{"compound": "stepped Cu(100) surface with a single Ag adatom at a close-packed step", "method": "r2SCAN+rVV10", "remark": "this method missed its lab check on metal adatoms", "E_ads(step foot) relative to the gas-phase atom (negative = exothermic) [eV]": -3.237}
{"compound": "a single Mo adatom at a close-packed step of Rh(100)", "method": "r2SCAN+rVV10", "remark": "this method missed its lab check on metal adatoms; the program warned about an electronic state; the slab's magnetism may be an artefact", "E_ads(step foot) relative to the gas-phase atom (negative = exothermic) [eV]": -5.930}